DFT results

* Ge2Mg3O8Zn in R-3m, #166, In dopant on a Ge site (InGe), 1 of 4 replaced: PBEsol calculated maximum bandgap in the neighbourhood of the Fermi energy 2.014 eV, calculated energy gap between occupied and unoccupied states 0.000 eV